ordered MoS1.25Se0.75 (P3m1)
functional: r2SCAN+D3(BJ)
frequency of the lowest Γ-point optical mode (negative values denote imaginary frequencies): 18.92 cm^-1